{"formula": "Bi3InO6", "sg": "Ia-3", "xc": "r²SCAN", "magnetic moment per atom [μB/atom]": 0.00}
{"formula": "NaCu3TiSe4", "sg": "P-43m", "xc": "r²SCAN", "volume per atom [Å3/atom]": 22.4}
{"formula": "ZnAl2Rh2O7", "sg": "P6_3mc", "xc": "r²SCAN", "magnetic moment per atom [μB/atom]": 0.00}
{"formula": "Rb3GaTe3", "sg": "C2/m", "xc": "r²SCAN", "volume per atom [Å3/atom]": 43.7}
{"formula": "Lu2HfO4I2", "sg": "P-3m1", "xc": "r²SCAN+D4", "heat of formation [eV atom⁻¹]": -3.14}
{"formula": "HgCd2F6", "sg": "I4/mmm", "xc": "r²SCAN+rVV10", "volume per atom [Å3/atom]": 13.2}
{"formula": "rock-salt yttrium monoselenide", "sg": "Fm-3m", "xc": "r²SCAN+rVV10", "ρ_calc [g/cm³]": 5.90, "E_hull (compound itself excluded from the hull) [meV per atom]": -37, "atomization energy per atom [eV atom⁻¹]": 5.56, "total DOS at the Fermi energy [per eV per atom]": 0.49}
{"formula": "Si: silicon with 3 Cu added and 1 Si removed, in charge state +1, structure 12e5d7", "xc": "PBEsol", "energy difference ΔE with respect to the starting configuration [eV]": -1.29}
{"formula": "Ca3Ni8Ag", "sg": "R-3m", "xc": "r²SCAN", "heat of formation [eV atom⁻¹]": -0.10}
{"formula": "NaNb2O4(010)", "sg": "Pmm2", "case": "another cut", "xc": "r²SCAN", "surface energy per unit area [J/m^2]": 0.97}
{"formula": "Pt/Re/Ru(0001) at 200 °C", "xc": "RPBE adsorption energies and vibrations in a desorption rate by detailed balance", "desorption T [K]": 265}
{"formula": "CsPd2TlGe2(001)", "sg": "P4mm", "xc": "r²SCAN+rVV10", "surface energy per unit area [J/m^2]": 0.44}
{"formula": "TlBiO2(NO3)2(010)", "sg": "P222_1", "xc": "band alignment in G0W0 (on r²SCAN's bands)", "G0W0 ionization potential [eV]": 9.43, "G0W0 electron affinity of the most stable surface [eV]": 6.48}
{"formula": "Rb2ZnSi2O6", "sg": "C222_1", "xc": "r²SCAN", "heat of formation [eV atom⁻¹]": -2.57}
{"formula": "RbSrCl3", "sg": "Pnma", "xc": "HSE06", "computed energy gap [eV]": 6.79}
{"formula": "Cs2(IO3)I", "sg": "R3m", "xc": "r²SCAN+rVV10", "heat of formation [eV atom⁻¹]": -1.18}
{"formula": "1600 °C-grown diamond (C) B-doped to 10^18.5 cm⁻³", "xc": "r²SCAN", "log₁₀ of the hole density in cm⁻³": 17.26, "common logarithm of the solubility per cubic centimeter": 20.15, "supersaturation in energy terms [eV]": -1.26}
{"formula": "MgZnSeS(11-20)", "sg": "P3m1", "xc": "r²SCAN+rVV10", "surface energy per unit area [J/m^2]": 0.62}
{"formula": "BaNi2As2", "sg": "P4/mmm", "xc": "r²SCAN", "remark": "the magnetic order is undecided", "magnetic moment per atom [μB/atom]": 0.00}
{"formula": "silicon-doped AlGaN alloy (38% Al, doping level 10^17.5 cm^-3, growth conditions T = 1300 °C and Δμ(N) = −1 eV)", "xc": "r²SCAN (Freysoldt)", "log10 of the free electron concentration in cm⁻³": 17.31, "log10 of the total cation vacancy concentration (free and bound) in cm⁻³": 5.766, "donor supersaturation Δμ [eV]": -1.13}
{"formula": "Ba3Ga2O5Br2", "sg": "I4/mmm", "xc": "HSE06", "computed energy gap [eV]": 2.69}
{"formula": "ThRu2As2(001)", "sg": "I4/mmm", "xc": "PET-MAD", "adsorption energy of intact N2 from a machine-learned potential, with geometries optimized by the same potential [eV]": -0.94}
{"formula": "CuNbO3", "sg": "C2/m", "xc": "r²SCAN", "heat of formation [eV atom⁻¹]": -2.14}
{"formula": "Nb2CH2", "sg": "P-3m1", "xc": "r²SCAN", "heat of formation [eV atom⁻¹]": -0.48}
{"formula": "Rb3Cd2Cl2F5", "sg": "I4/mmm", "xc": "r²SCAN", "volume per atom [Å3/atom]": 20.8}
{"formula": "TaSbAs", "sg": "P4/nmm", "xc": "r²SCAN", "ρ_calc [g/cm³]": 10.52, "E_hull (compound itself excluded from the hull) [meV per atom]": 287, "atomization energy per atom [eV atom⁻¹]": 4.59, "total DOS at the Fermi energy [per eV per atom]": 0.33}
{"formula": "BPSe2S2", "sg": "P-4", "case": "Be substitutional on B", "xc": "the study of a defect (r²SCAN+rVV10, against HSE06's band edges, with one trapped carrier's self-interaction removed)", "defect formation energy E_f (EF at midgap, most favorable chemical potentials) [eV]": 0.31}
{"formula": "BiOBr2(001)", "sg": "I4/mmm", "xc": "r²SCAN+rVV10", "surface energy per unit area [J/m^2]": 0.10}
{"formula": "RuAl6", "sg": "Cmcm", "xc": "r²SCAN", "heat of formation [eV atom⁻¹]": -0.35}
{"formula": "NbSe2Br2(001)", "sg": "P-1", "xc": "r²SCAN+rVV10", "electron affinity χ from a semilocal functional [eV]": 4.19, "ionization energy (IE) calculated with a semilocal XC functional [eV]": 5.37}
{"formula": "actinium oxybromide (AcOBr)", "sg": "P4/nmm", "xc": "r²SCAN+rVV10", "ρ_calc [g/cm³]": 7.77, "E_hull (compound itself excluded from the hull) [meV per atom]": -215, "atomization energy per atom [eV atom⁻¹]": 6.07, "lab value": "density = 7.89 g/cm³ (298 K)"}
{"formula": "Cd3ZnTe4", "sg": "P-43m", "xc": "r²SCAN+rVV10", "magnetic moment per atom [μB/atom]": 0.00}